Task: estimate the PBEsol+D3(BJ) result for LiCaTeI (#160) (remark: doubtful).
Answer: average electron effective mass 0.79 m_0

Q: What does OFR2 give for B3PAsSb (Imm2)?
A: The average electron effective mass is 0.34 m_0.

Q: What does r2SCAN+D3(BJ) give for ZnHfF6 (#148)?
A: The average electron effective mass is 0.57 m_0.

Task: estimate the GGA-PBEsol result for Al5P4As (#44) (remark: doubtful).
Answer: average electron effective mass 0.31 m_0

Q: What does LDA give for CdGaAsSe (#160) (remark: doubtful: the gap is so narrow that the bands may be inverted)?
A: The average electron effective mass is 0.02 m_0.

Task: estimate the vdW-DF-cx result for Rb2CaCl4 (#139).
Answer: average electron effective mass 0.43 m_0

Task: estimate the HSE result for InGa3P3Sb (#156).
Answer: average electron effective mass 0.17 m_0

Q: What does r²SCAN give for Na2N3I (#127)?
A: The average electron effective mass is 0.56 m_0.

Task: estimate the LDA result for GaAl4As5 (#119) (remark: doubtful).
Answer: average electron effective mass 0.32 m_0

Task: estimate the r²SCAN result for PbSiS4 (#82).
Answer: average electron effective mass 0.71 m_0

Task: estimate the MVS result for LiTaPtZn (#216).
Answer: average electron effective mass 2.12 m_0

Q: What does LAK give for InGaAl2Sb4 (#38)?
A: The average electron effective mass is 0.09 m_0.

Q: What does HSE give for CaZrRhAl (#216) (remark: doubtful)?
A: The average electron effective mass is 0.30 m_0.

Task: estimate the vdW-DF-C09 result for SrGe2Br6 (C2/m).
Answer: average electron effective mass 0.57 m_0

Task: estimate the LDA result for Al4As3Sb (#115).
Answer: average electron effective mass 0.16 m_0

Q: What does r²SCAN give for KHBrI (#6)?
A: The average electron effective mass is 0.39 m_0.